water attack on the SiN_x model cluster SiF₃-NHSiH₃ in the aqueous phase with rupture of the Si–N bond, 2 further explicit waters, in pure water, associative path; ωB97M-V/SMD//B3LYP-D4 (remark: this method missed its lab check; no saddle was found, so a constrained structure stands in for it); relative Gibbs energy of transition state 5 (Si–N scission, 25 °C, separated reactants = 0): -6.4 kJ mol⁻¹